With r2SCANh, we obtain for Si<sub>16</sub>C<sub>15</sub>O (Pm) a density of 3.22 g/cm³ and an energy above competing phases of 145 meV/atom.